DFT results

a free-standing (0001) film of 10 cation layers cut from wurtzite (P63mc) ZnO, 2×2 cell, with 2 × (OH⁻ added on the positive face and H⁺ added on the negative face) per 36 Å² cell
functional: r2SCAN+rVV10
remark: not checked against measurements
mean cation–O bond length for 3-coordinate O on the negatively polarized surface: 1.89 angstrom
average Bader charge of O bonded to 3 cations at the negative polar face: -1.25 e
avg. OH–cation bond length (CN 3, negative polar face): 2.05 angstrom
avg. Bader partial charge of OH (bound to 3 cations, negative polar surface): -0.65 e